Computed values

At the r2SCAN level, YNi2In4 (space group Pnma) shows an average QTAIM atomic volume of Y of 16.4 Å³, an average QTAIM atomic volume of Ni of 16.9 Å³ and an average QTAIM atomic volume of In of 21.7 Å³.
At the r2SCAN level, LaWN3 (space group No. 161) shows an average QTAIM atomic volume of La of 17.8 Å³, an average QTAIM atomic volume of W of 9.7 Å³ and an average QTAIM atomic volume of N of 12.5 Å³.
According to r2SCAN, Pd2AgAu3In3 (space group No. 189) has an average QTAIM atomic volume of Pd of 17.8 Å³, an average QTAIM atomic volume of Ag of 16.2 Å³, an average QTAIM atomic volume of Au of 20.4 Å³ and an average QTAIM atomic volume of In of 16.7 Å³.
At the r2SCAN level, Hf2V4Zn3C3 (space group No. 15) shows an average QTAIM atomic volume of Hf of 14.0 Å³, an average QTAIM atomic volume of V of 9.8 Å³, an average QTAIM atomic volume of Zn of 17.2 Å³ and an average QTAIM atomic volume of C of 11.3 Å³.
At the r2SCAN+U level, Ti4Ge(PO4)6 (space group R3) shows an average QTAIM atomic volume of Ti of 6.8 Å³, an average QTAIM atomic volume of Ge of 18.9 Å³, an average QTAIM atomic volume of P of 2.7 Å³ and an average QTAIM atomic volume of O of 15.7 Å³.
At the r2SCAN+rVV10 level, NaLiHfTe3 (space group No. 11) shows an average QTAIM atomic volume of Na of 10.8 Å³, an average QTAIM atomic volume of Li of 3.7 Å³, an average QTAIM atomic volume of Hf of 15.2 Å³ and an average QTAIM atomic volume of Te of 46.1 Å³.
According to r2SCAN, YRhO3 (space group No. 63) has an average QTAIM atomic volume of Y of 11.4 Å³, an average QTAIM atomic volume of Rh of 11.8 Å³ and an average QTAIM atomic volume of O of 10.8 Å³.
According to r2SCAN, Y5MgIn3 (space group No. 193) has an average QTAIM atomic volume of Y of 19.7 Å³, an average QTAIM atomic volume of Mg of 21.1 Å³ and an average QTAIM atomic volume of In of 42.8 Å³.